Calculated properties

[LDA] BaMgZr2O6 in I-42m (remark: doubtful: it includes the strain energy of another functional's geometry): formation energy from the elements = -3.50 eV atom⁻¹
[r2SCAN] Mo₆Ti in C2/m: atomic volume = 15.7 A^3/atom
[r2SCAN] IrBi3O7 in Cmcm, S substituting for Bi (4-fold site), 1 in 12 (remark: doubtful: the cell's symmetry or starting geometry may have kept it from a lower structure): average DOS within approximately ±0.4 eV of the Fermi level = 0.366 states/eV per atom
[MACE-MPA-0 (machine-learned potential)] Al₃Fe₃Mn₂ in Immm (remark: without LO-TO splitting): maximum zone-center phonon frequency (no LO-TO splitting) = 356 1/cm